Simulation summary

| formula | system | method | remark | areal density of Pb(film)–O(electrode) contacts [per nm²] | shortest distance from a film lead atom to an electrode oxygen atom [Å] | average Pb(film)–O(electrode) contact distance [Å] | areal density of O(film)–Ir(electrode) contacts [per nm²] | shortest distance from a film oxygen atom to an electrode iridium atom [Å] | average O(film)–Ir(electrode) contact distance [Å] |
|---|---|---|---|---|---|---|---|---|---|
| MFM capacitor of P4mm-phase PbZr$_{0.5}$Ti$_{0.5}$O$_3$ (001) with its O-terminated IrO$_2$(101) top and bottom electrodes shorted | 11 cation planes thick, ending in PbO, ordered alloy, rutile IrO2 strained to fit the film, single domain, at the interface that the polarization points toward | r2SCAN+rVV10 | not checked against measurements; the electrode is strained by up to 5.9%; an interface reacted | 8.4 | 2.30 | 2.40 | 1.0 | 2.45 | 2.45 |